First-principles data

HSE06@PBE gives GeBi2Sb2Se7 (P-3m1) (remark: doubtful: the step to a band edge, which was taken from another method's bands, may not hold here) a theoretical bandgap energy of 0.3 eV.
rev-vdW-DF2 predicts that VGe2Sb (R3m) has a theoretical bandgap energy of 0.0 eV.